DFT results

TiZrSi2 (space group No. 31); WC; density of states within about 0.4 eV of the Fermi level: 0.383 states/eV per atom
RhTa (space group No. 51); DFT-PBEsol; density of states within about 0.4 eV of the Fermi level: 0.912 states/eV per atom
MoCrNbTaC2 (space group No. 156), 1 + 1 superlattice; DFT (LDA); density of states within about 0.4 eV of the Fermi level: 0.471 states/eV per atom
CrCoAl (space group I4mm); DFT-PBEsol; density of states within about 0.4 eV of the Fermi level: 0.923 states/eV per atom